formula, symmetry, method, first-step mass gain due to Cu uptake [%]
TaV5C4, C2/m, r²SCAN, 42.0